DFT results

| crystal | space group | case | theory | remark | result |
|---|---|---|---|---|---|
| a regular As-As bond with added H near the interface of Al2O3 on As-terminated In0.5Ga0.5As(001) | - | 1.2 Å into the In0.5Ga0.5As from interface 1, the upper As-terminated (001) face of In0.5Ga0.5As against Al2O3 | r2SCAN meta-GGA | one site in one model; shallow levels aren't counted; includes a wider rearrangement of the stack | stable charge from the valence band maximum to the conduction band minimum of In0.5Ga0.5As 1 e |
| gaseous AlMe2(hfac) | - | name: (hexafluoroacetylacetonato)dimethylaluminium | PBE0-D3(BJ)//ωB97X-D3(BJ) | not checked against measurements | ionization energy without geometry relaxation 9.22 eV; adiabatic ionization energy 8.64 eV; vertical electron affinity (VEA) 1.79 eV; AEA 2.35 eV; anion VDE 2.83 eV |
| (001) face of silicon (2×1 structure, rest of the surface covered with H) | - | band of the umbrella of GeH3 bonded to Si (mixed with the umbrella of GeH3 bonded to Ge; one mode per cell) at the reacting site after the step Ge2H6(g) → GeH3* + GeH3* (at neighbouring atoms of two dimers in one row (bare Si and bare Ge)), cell area 2.4 nm² | r2SCAN+rVV10 | the product may have lower forms | band position (harmonic approximation) 780 cm^-1; harmonic freq. (deuterated, H → D) 560 cm^-1 |
| amorphous oxide with a metal composition of In:Ga:Zn = 3:1:2 | - | O atom (bonded to 1 In and 2 Ga; 2.56 Å from the defect) at an O vacancy holding two H (charge 0; as two H on metals; the missing O was bonded to 2 In and 1 Ga; nearest metals Ga at 1.8 Å, In at 2.1 Å, In at 2.4 Å, Ga at 3.4 Å and Zn at 3.5 Å) | LAK on r2SCAN geometries | such values missed their lab check; a learned potential made the glass | ¹⁷O quadrupolar coupling constant C_Q 5.06 MHz |
| low-density amorphous SiO2 | - | one N2 molecule, bottleneck of one cell, ring = 9 Si + 9 O, d(bottleneck center–nearest atom) = 2.59 Å in the unperturbed host, guest–host d_min = 2.79 Å for N···O | PBE0-D3(BJ) on r2SCAN+rVV10 geometries | not checked against measurements; the glass is a bond-switching model; one of the path's saddles is unconfirmed, so the barrier may be too low | activation energy of permeability (peak of the lowest-barrier path across the glass, gas-phase reference) -0.03 eV; migration energy E_m (deepest site to the peak of the lowest-barrier path across the glass) 0.23 eV |
| unsupported 6-cation-layer slab model of the brookite TiO2 (001) surface | - | indexed to lattice parameters 9.2, 5.4 and 5.1 Å, peroxo groups on both faces, from 2 added O per 50 Å² cell on each | r2SCAN+rVV10 | not checked against measurements | percent change in the distance between cation planes 1 and 2 with respect to the bulk (counting from the side with the higher vacuum level) 0.8 %; percent change in the distance between cation planes 2 and 3 with respect to the bulk (counting from the side with the higher vacuum level) -0.1 %; percent change in the distance between cation planes 3 and 4 with respect to the bulk (counting from the side with the higher vacuum level) 0.1 %; percent change in the distance between cation planes 4 and 5 with respect to the bulk (counting from the side with the higher vacuum level) -0.3 %; percent change in the distance between cation planes 5 and 6 with respect to the bulk (counting from the side with the higher vacuum level) 1.1 % |
| Zn-doped Σ9 (221)[1-10] symmetric tilt grain boundary in bcc Mo | - | solute on the most highly compressed Mo site, 0.89 nm² of boundary per solute atom | r2SCAN meta-GGA | this method missed its lab check | energy of the segregated solute minus that of the solute on a substitutional site in bulk Mo -1.03 eV |
| gas-phase dissociation SiMe2(NEtMe) → SiMe2 + NEtMe | - | - | ωB97M-V//ωB97X-D3(BJ) | not checked against measurements | D_0 2.74 eV |
| gas-phase dissociative electron attachment e⁻ + CoCp(N2) → Co(N2) + Cp⁻ | - | - | PBE0-D3(BJ)//ωB97X-D3(BJ) | not checked against measurements; a ground state's spin is unsure | thermochemical reaction threshold ΔE(0 K) 1.96 eV |
| H⁻ + SiH2ClSiH2⁺ (rearranged) ion-pair channel of gas-phase Si2H5Cl under electron impact | - | parent molecule: chlorodisilane | CCSD(T)//ωB97X-D3(BJ) | not checked against measurements | thermochemical reaction threshold ΔE(0 K) 10.31 eV |
| Al2Lu | #227 | off-stoichiometric, +0.2 at.% Al | RPBE + transition-state theory with r2SCAN vibrations | the same calculation in r2SCAN missed its lab check on diffusion in compounds; a lower path may exist | Arrhenius activation energy of the Al net-transport diffusion coefficient (not the tracer one) at 300 °C 2.47 eV; log10 of the mass-transport (non-tracer) diffusion coefficient of Al in cm²/s at 100 °C -32.9; log10 of the mass-transport (non-tracer) diffusion coefficient of Al in cm²/s at 300 °C -22.9; log10 of the mass-transport (non-tracer) diffusion coefficient of Al in cm²/s at 400 °C -19.5 |
| gaseous Ru(C2H4)(CO) | - | name: carbonyl(ethylene)ruthenium | ωB97M-V//ωB97X-D3(BJ) | a ground state's spin is unsure | E(triplet) − E(singlet) 0.08 eV |
| H-terminated Si(110) except at the reaction site | - | reaction Ge2H6(g) → GeH3* + GeH3* (dissociative adsorption) at two bonded surface atoms (bare Ge and bare Ge), 1.25 nm² surface cell | HSE06-D3(BJ)//r2SCAN+rVV10 with a CCSD(T) cluster correction | not checked against measurements | E_ads before reaction (negative = bound) -0.49 eV |
| NiSi | Pnma | interstitial Pd | RPBE on r2SCAN geometries | not checked against measurements; it pushes an atom of Ni off its site | solution energy of Pd relative to bulk Pd 0.68 eV |
| AlN in the wurtzite structure with 4.17% of its cations and 4.17% of its nitrogen atoms removed to form compensating vacancies | - | no applied stress, Al46N46 supercell, polarity inversion in 48 f.u. via the lowest-energy unconstrained route found | HSE06 on r2SCAN+rVV10 geometries | not checked against measurements | polarization switching barrier 49.5 meV per formula unit |
| baddeleyite-type HfO2 | - | N-H pair (N_O–H_i), charge state 0, at the O site coordinated by 3 Hf at 2.04–2.14 Å | r2SCAN meta-GGA | - | Bader effective charge of an individual O atom at a distance of 3.0 Å from the defect center -1.36 e; Hf Bader charge averaged over 2 atoms located 3.2 Å from the center of the defect 2.65 e; Bader effective charge of an individual O atom at a distance of 3.2 Å from the defect center -1.29 e; Bader effective charge of an individual O atom at a distance of 3.3 Å from the defect center -1.29 e; Bader effective charge of an individual O atom at a distance of 3.5 Å from the defect center -1.35 e |